Simulation summary

r2SCAN gives TiLiS2 (P63/mmc, #194) a formation enthalpy of -1.6 eV atom⁻¹.

r2SCAN gives Ti2Be3Si (R-3m) a formation enthalpy of -0.5 eV atom⁻¹.

r2SCAN gives LaN2 (C2/c, #15) a formation enthalpy of -1.1 eV atom⁻¹.

r2SCAN gives RhYC (P42/mmc, #131) a formation enthalpy of -0.5 eV atom⁻¹.

r2SCAN+U predicts that Ni5O8 (P63mc, #186) has a formation enthalpy of -0.8 eV atom⁻¹.

r2SCAN gives Zn3Co (P-6m2, #187) a formation enthalpy of 0.0 eV atom⁻¹.

HSE06 predicts that TaAgO3 (R-3, #148) has a formation enthalpy of -2.1 eV atom⁻¹.

r2SCAN0 predicts that Re2Rb4O9 (C2/c, #15) has a formation enthalpy of -1.9 eV atom⁻¹.

HSE06 gives GaCsSBr2 (C2/m, #12) a formation enthalpy of -1.3 eV atom⁻¹.

r2SCAN predicts that Al2AsS4 (P4/nnc, #126) has a formation enthalpy of -0.9 eV atom⁻¹.

HSE06 gives VTaCu4Li2S8 (P-42m, #111) a formation enthalpy of -0.9 eV atom⁻¹.

r2SCAN gives Ga9AuPt8Ta8Hf (P31m, #157) a formation enthalpy of -0.7 eV atom⁻¹.

r2SCAN predicts that GaBe2Ta3C (F-43m, #216) has a formation enthalpy of -0.4 eV atom⁻¹.

r2SCAN+rVV10 predicts that TaAgS2 (P63/mmc, #194) has a formation enthalpy of -0.9 eV atom⁻¹.

r2SCAN predicts that NiCo4Fe (P-6, #174) has a formation enthalpy of 0.0 eV atom⁻¹.

r2SCAN+rVV10 predicts that Bi2O5Te (Cmce, #64) has a formation enthalpy of -1.3 eV atom⁻¹.